DFT results

In2GaAlN4 [Cm], -1% biaxial strain in the (001) plane by HSE06@PBE → calculated Eg 1.74 eV
hafnium titanium vanadium oxide (Hf₂TiVO₈) [#8] by GGA-PBE → calculated Eg 0.43 eV